[r2SCAN+rVV10] a free-standing (010) film of 6 cation layers cut from antipolar orthorhombic (Pbca) ZrO2, indexed on a 10.1 × 5.3 × 5.1 Å cell, bare (remark: not checked against measurements; it may have no barrier to the lower form; only metastable): γ_surf (mean of both faces) = 1.98 J m⁻², ΔE vs. bulk monoclinic (P21/c) = 547.0 meV per cation, excess energy over the most stable geometry identified for the same slab = 13 meV per cation, abs(E_vac(top face) − E_vac(bottom face)) = 0.00 eV
[one-shot HSE06 on r2SCAN+rVV10 orbitals and geometries] a free-standing (111) film of 10 cation layers cut from polar orthorhombic (Pca21) HfO2, polar axis c, with 4 H2O taken up on each face and 1 × (H⁺ taken off on the positive face and H⁺ added on the negative face) per 45 Å² cell (remark: not checked against measurements): γ_surf (mean of both faces, relative to the crystal and free H2O at 0 K) = -0.20 J m⁻², formation energy relative to monoclinic P21/c bulk and gas-phase H2O at 0 K = 44.1 meV per cation, bulk energy difference ΔE, parent phase minus monoclinic (P21/c) phase = 71.9 meV per cation, change in total energy per cell when the adsorbate-free film takes up H2O (negative if stabilizing) = -9.612 eV